[r2SCAN] 2H-MoS2, vacancy-Ta pair (VS–TaMo), 2H phase, at the experimental lattice parameters, q = -1 (remark: the vacancy's electrons may be shared out unevenly): mean Bader charge on 2 S atoms at 4.0 Å from the defect centre = -0.66 e, mean Bader charge on 2 Mo atoms at 4.1 Å from the defect centre = 1.22 e